1. Ca3CoAs4O14 [C2]: r²SCAN+U mean atomic volume 14 A^3/atom
2. ordered HfPtSn0.5Ge0.5 [#115]: r²SCAN+rVV10 G 72 GPa, elastic modulus 189 GPa
3. ordered In0.5Al0.5As [#33], (100) facet: r²SCAN+rVV10 specific surface energy 0.7 J/m²
4. Rh3GaSe6 [#141], elements: metals: r2SCAN meta-GGA minimum anti-site pair energy 0.92 eV
5. Ga4Cu3Se8 [#119]: r²SCAN+rVV10 magnetization M 0.0 Bohr magnetons per atom
6. InLaN2 [#166]: r2SCAN meta-GGA formation energy -0.7 eV atom⁻¹
7. Pt2Ni7 [#12]: r2SCAN meta-GGA G 95 GPa, elastic modulus 249 GPa
8. In8Ga24P31N [P1]: r²SCANh magnetization M 0.0 Bohr magnetons per atom